Ti9Zn6Sn2N6 [No. 2]; r2SCAN meta-GGA; magnetization M 0.00 μ_B/atom
LiSrLa3ZnSb2O12 [R3]; r2SCAN meta-GGA; formation enthalpy -2.70 eV per atom
ordered In0.25Al0.75Sb [No. 31]; an optimally tuned hybrid with spin-orbit coupling; calculated bandgap 1.25 eV
LiBaSrOsO6 [F-43m]; r2SCAN meta-GGA; largest site-resolved magnetic moment 0.45 Bohr magnetons; μ_0M_s 0.09 T; energy of the lowest non-ferromagnetic order relative to the ferromagnetic state 15 meV per magnetic atom
ScHfSn [No. 129], (001) facet; r2SCAN meta-GGA; surface energy per unit area 0.79 J/m2
Mg2Ti3Pd23 [R-3m]; r2SCAN meta-GGA; volumetric mass density 10.49 g/cm^3; energy above the convex hull of competing phases 18 meV per atom; atomization energy per atom 4.43 eV per atom; density of states at the Fermi level 0.73 per eV per atom
TaVC2 [No. 141]; r2SCAN meta-GGA; magnetization M 0.00 μ_B/atom
NaBa4B3N6 [No. 229]; HSE06 hybrid DFT; calculated direct band gap 3.71 eV
Ta4Ni4In3Ga [No. 215], (311) facet, NSP calculation; GGA-PBEsol (remark: may be polar); surface energy per unit area 2.21 J/m2
CaCrB4 [No. 65]; r2SCAN meta-GGA; formation enthalpy -0.44 eV per atom
Ca3YO4 [P4/mmm]; r2SCAN meta-GGA; volume 13.7 Å³ per atom
Co6GeSi [Pmmn]; r2SCAN meta-GGA; volume 11.0 Å³ per atom